{"formula": "Cu2CoF9 (copper cobalt fluoride)", "sg": "P-3m1, trigonal", "xc": "r2SCAN+U", "computed direct band gap [eV]": 1.26}
{"formula": "K4CdZnS4", "sg": "Pccm", "xc": "HSE06", "computed direct band gap [eV]": 3.50}
{"formula": "Cs2V2HBr5", "sg": "Amm2", "xc": "r2SCAN+U", "computed direct band gap [eV]": 2.82}
{"formula": "AgAu3S2", "sg": "R-3m", "xc": "HSE06", "computed direct band gap [eV]": 2.49}